Computed values

- SiGe (Ama2): PBEsol mean atomic volume 21.3 Å^3/atom